Calculated properties

We ran r2SCAN on a (100) film of ZrRu2Si2 (about 8 Å thick (on the ordered crystal's own axes), with Pd for the outermost Ru) and found that its magnetic moment is 0.09 μB/atom. We ran HSE06 on La2Pd3Zn6 (P-62m) and found that its calculated energy gap is 0.00 eV. When L12 trinickel aluminide is calculated with r2SCAN, the lattice parameter a is 3.527 Å. Experiment gives it a = 3.589 Å (L1_2, 298 K). We ran CHGNet 0.3.0 (machine-learned potential) on a (001)-oriented AlV8Ge2 surface (C2/m) (d_slab = 11.2 Å) and found that its E_surf is 1.93 J/m2. We ran PBEsol on the neutral carbon interstitial (C_i) in Co3Y2Ge (R-3m) (24 atoms/cell) and found that its spin polarization near E_F is -4.41 %, its total spin magnetic moment of the cell is 0.708 μB and its highest spin magnetic moment among all atomic sites is 0.308 μB. We ran LDA on AlCu2Ti (Fm-3m) and found that its reflectivity at 589 nm is 41.77 %, its index of refraction at 589 nm is 2.928, its k (589 nm) is 2.165, its index of refraction at 193 nm is 1.276 and its k (193 nm) is 2.364. When a neutral antimony-on-nickel antisite defect (Sb_Ni) (5-fold site) in Ni3PtSr2Sb4 (P-4m2) (30-atom cell, chemical potentials of the pure elements) is calculated with PET-OMat-S (machine-learned potential), the formation energy is 1.78 eV. When a neutral palladium-on-copper antisite defect (Pd_Cu) in Sn4CuPd (Fmmm) (24 atoms/cell) is calculated with HSE06, the density of states within about 0.4 eV of the Fermi energy is 0.349 states/eV per atom.